Calculated properties

formula	symmetry	method	bulk modulus [GPa]
Ni7Si3	C2/m	r2SCAN	217